According to r²SCAN-D4//ωB97X-D3(BJ), the gas-phase ion-pair formation e⁻ + ZnEt(OH) → ZnEt⁺ + OH⁻ + e⁻ (remark: not checked against measurements) has a thermochemical threshold Eth(0 K) of 9.68 eV. According to PBE0-D3(BJ)//ωB97X-D3(BJ), dissociative electron ionisation of isolated Mo(CO)₂(NO) (products: Mo(CO)₂, NO⁺, 2 e⁻) (remark: not checked against measurements; a ground state's spin is unsure) has a thermochemical threshold Eth(0 K) of 12.40 eV. According to B2GP-PLYP-D3(BJ)//ωB97X-D3(BJ), the Mn(CO)₅ + H⁻ channel of DEA to gaseous MnH(CO)₅ (remark: not checked against measurements) has a thermochemical threshold Eth(0 K) of 2.03 eV. According to PBE0-D3(BJ)//ωB97X-D3(BJ), the gas-phase dissociative electron attachment e⁻ + Si(NMe2) → Si⁻ + NMe2 (remark: not checked against measurements) has a thermochemical threshold Eth(0 K) of 2.42 eV. At the B2GP-PLYP-D3(BJ)//ωB97X-D3(BJ) level, the gas-phase dissociative electron attachment e⁻ + GeMe3(OH) → GeMe3⁻ + OH (remark: not checked against measurements) shows a thermochemical threshold Eth(0 K) of 3.40 eV. According to r²SCAN-D4//ωB97X-D3(BJ), the gas-phase dissociative ionization e⁻ + Mo(NtBu)2Br → Mo(NtBu)Br + NtBu⁺ (rearranged) + 2 e⁻ (remark: not checked against measurements) has a thermochemical threshold Eth(0 K) of 10.33 eV. According to ωB97M-V//ωB97X-D3(BJ), the gas-phase dissociative ionization e⁻ + Hf(SiMe3)Cl3 → Hf(SiMe3)Cl2 + Cl⁺ + 2 e⁻ (remark: not checked against measurements) has a thermochemical threshold Eth(0 K) of 18.52 eV. According to CCSD(T)//ωB97X-D3(BJ), the gas-phase dissociative ionization e⁻ + Ga(OiPr) → Ga⁺ + OiPr + 2 e⁻ (remark: not checked against measurements) has a thermochemical threshold Eth(0 K) of 10.21 eV. According to PBE0-D3(BJ)//ωB97X-D3(BJ), Cl⁺ fragment ion production via e⁻ + SeCl₃ → SeCl₂ + Cl⁺ + 2e⁻ in the gas phase (remark: not checked against measurements) has a thermochemical threshold Eth(0 K) of 14.26 eV. According to ωB97M-V//ωB97X-D3(BJ), the gas-phase dissociative ionization e⁻ + AlMe(OAc) → AlMe⁺ + OAc + 2 e⁻ (remark: not checked against measurements) has a thermochemical threshold Eth(0 K) of 11.83 eV. At the r²SCAN-D4//ωB97X-D3(BJ) level, dissociative electron attachment to gas-phase W(CF₃)F₅ producing WF₅⁻ and CF₃ (remark: not checked against measurements) shows a thermochemical threshold Eth(0 K) of -0.15 eV. According to CCSD(T)//ωB97X-D3(BJ), the gas-phase dissociative electron attachment e⁻ + SnEtCl → SnEt + Cl⁻ (remark: not checked against measurements) has a thermochemical threshold Eth(0 K) of 0.44 eV. According to r²SCAN-D4//ωB97X-D3(BJ), the SiHSiH + H⁻ channel of DEA to gaseous Si₂H₃ (parent molecule: disilenyl radical) (remark: not checked against measurements) has a thermochemical threshold Eth(0 K) of 1.58 eV. At the B2GP-PLYP-D3(BJ)//ωB97X-D3(BJ) level, the gas-phase ion-pair process e⁻ + SiH₃(SH) → SiH₃⁺ + SH⁻ + e⁻ (remark: not checked against measurements) shows a thermochemical threshold Eth(0 K) of 9.49 eV. At the ωB97M-V//ωB97X-D3(BJ) level, the gas-phase dissociative electron attachment e⁻ + Co(NH2)2 → Co(NH2)⁻ + NH2 (remark: not checked against measurements) shows a thermochemical threshold Eth(0 K) of 2.61 eV. According to PBE0-D3(BJ)//ωB97X-D3(BJ), the gas-phase dissociative electron attachment e⁻ + Sn(NMe2)2 → Sn(NMe2)⁻ + NMe2 (remark: not checked against measurements) has a thermochemical threshold Eth(0 K) of 1.70 eV. According to r²SCAN-D4//ωB97X-D3(BJ), dissociative electron attachment to gas-phase Zr(OH)₂ producing Zr(OH)⁻ and OH (remark: not checked against measurements; a ground state's spin is unsure) has a thermochemical threshold Eth(0 K) of 4.92 eV. At the CCSD(T)//ωB97X-D3(BJ) level, the gas-phase electron–GeF₂Cl collision process yielding the GeFCl⁺ fragment ion, a neutral F atom and 2 free electrons (remark: not checked against measurements) shows a thermochemical threshold Eth(0 K) of 13.81 eV. According to ωB97M-V//ωB97X-D3(BJ), the gas-phase fragmentation of Si(O)H(OH) into separated Si(O)H⁺ (isomerized) and OH⁻ ions by inelastic electron scattering (remark: not checked against measurements) has a thermochemical threshold Eth(0 K) of 9.72 eV. At the r²SCAN-D4//ωB97X-D3(BJ) level, the gas-phase ion-pair formation e⁻ + SiMe2F → SiMeF⁺ + CH3⁻ + e⁻ (remark: not checked against measurements) shows a thermochemical threshold Eth(0 K) of 11.14 eV. According to B2GP-PLYP-D3(BJ)//ωB97X-D3(BJ), the gas-phase dissociative electron attachment e⁻ + ZnMe(OiPr) → ZnMe + OiPr⁻ (remark: not checked against measurements) has a thermochemical threshold Eth(0 K) of 2.08 eV. According to CCSD(T)//ωB97X-D3(BJ), the gas-phase reaction e + CdS → S⁺ + Cd + 2e (remark: not checked against measurements) has a thermochemical threshold Eth(0 K) of 11.24 eV. According to PBE0-D3(BJ)//ωB97X-D3(BJ), the YF₂ + F⁻ channel of DEA to gaseous YF₃ (remark: not checked against measurements) has a thermochemical threshold Eth(0 K) of 3.29 eV. According to r²SCAN-D4//ωB97X-D3(BJ), the gas-phase dissociative electron attachment e⁻ + InBr3(NHMe2) → InBr3⁻ + HNMe2 (remark: not checked against measurements) has a thermochemical threshold Eth(0 K) of -1.12 eV. At the PBE0-D3(BJ)//ωB97X-D3(BJ) level, the gas-phase dissociative electron attachment e⁻ + AlMe2Et → AlMeEt⁻ + CH3 (remark: not checked against measurements) shows a thermochemical threshold Eth(0 K) of 2.54 eV. According to r²SCAN-D4//ωB97X-D3(BJ), the gas-phase dissociative electron attachment e⁻ + HfCl3(NHtBu) → HfCl3 + NHtBu⁻ (remark: not checked against measurements) has a thermochemical threshold Eth(0 K) of 3.73 eV. At the B2GP-PLYP-D3(BJ)//ωB97X-D3(BJ) level, the gas-phase dissociative electron attachment e⁻ + HfPhCl3 → HfPhCl2⁻ + Cl (remark: not checked against measurements) shows a thermochemical threshold Eth(0 K) of 4.36 eV. According to PBE0-D3(BJ)//ωB97X-D3(BJ), Br⁺ fragment ion production via e⁻ + BF₂Br → BF₂ + Br⁺ + 2e⁻ in the gas phase (remark: not checked against measurements) has a thermochemical threshold Eth(0 K) of 16.10 eV. According to PBE0-D3(BJ)//ωB97X-D3(BJ), the gas-phase electron–SiCl₂I collision process yielding the SiClI⁺ fragment ion, a neutral Cl atom and 2 free electrons (remark: not checked against measurements) has a thermochemical threshold Eth(0 K) of 12.01 eV. According to B2GP-PLYP-D3(BJ)//ωB97X-D3(BJ), the gas-phase dissociative electron attachment e⁻ + SbH2(OMe) → SbH(OMe) + H⁻ (remark: not checked against measurements) has a thermochemical threshold Eth(0 K) of 2.15 eV. According to ωB97M-V//ωB97X-D3(BJ), the Cl-loss channel forming MoSCl⁻ in DEA to gaseous MoSCl₂ (remark: not checked against measurements) has a thermochemical threshold Eth(0 K) of 2.06 eV. At the B2GP-PLYP-D3(BJ)//ωB97X-D3(BJ) level, the electron-induced dipolar dissociation of gaseous MoO₂(NH₂)₂ into O⁻ and MoO(NH₂)₂⁺ (remark: not checked against measurements) shows a thermochemical threshold Eth(0 K) of 12.47 eV.